Simulation summary

* wurtzite aluminium nitride, Ti–Mg complex (Ti_{Al}–Mg_{Al}), charge +1, spin 1/2, about Cs symmetry, nucleus: Ti with 4 N at 1.88 to 1.93 Å, part of the defect, 4.99 Å from the atom with the most spin: HSE06 hybrid DFT (remark: transition-metal guests' couplings missed their lab check) smallest-magnitude principal value of the ⁴⁷Ti hyperfine tensor -0.62 MHz, principal value of A(⁴⁷Ti) with the second-largest magnitude -0.63 MHz, largest-magnitude principal value of the ⁴⁷Ti hyperfine tensor -0.97 MHz, core spin-polarisation contribution to the ⁴⁷Ti Fermi contact term 0.06 MHz
* m-zirconium(IV) oxide, vacancy–Ti complex (V_{O}–Ti_{Zr}), charge +1, spin 1/2, on the O site with 3 Zr at a mean 2.09 Å, about C1 symmetry, nucleus: Ti with 6 O at 1.95 to 2.33 Å, part of the defect and with the most spin: HSE06 hybrid DFT (remark: transition-metal guests' couplings missed their lab check; much of the isotropic part may be the PAW potential's error; the orbital term is left out, and may be large) smallest-magnitude principal value of the ⁴⁷Ti hyperfine tensor 9.08 MHz, principal value of A(⁴⁷Ti) with the second-largest magnitude 12.4 MHz, largest-magnitude principal value of the ⁴⁷Ti hyperfine tensor 59.8 MHz, core spin-polarisation contribution to the ⁴⁷Ti Fermi contact term 55.6 MHz